When a nearest-neighbor $\mathrm{N_{O}}$–$\mathrm{Sc_{Hf}}$ pair in orthorhombic hafnium(IV) oxide (Pca2$_1$) (charge +3, spin 1/2, on the O site with 3 Hf at a mean 2.10 Å, about C1 symmetry, nucleus: Hf with 7 O at 2.08 to 2.30 Å, 3.05 Å from the atom with the most spin) is calculated with HSE06 hybrid DFT (remark: the electron may be partly the host's own; the isotropic part lacks core polarization), the principal ¹⁷⁷Hf hyperfine value (smallest in size) is 22.8 MHz, the principal ¹⁷⁷Hf hyperfine value (middle in size) is 22.8 MHz and the principal ¹⁷⁷Hf hyperfine value (largest in size) is 32.6 MHz.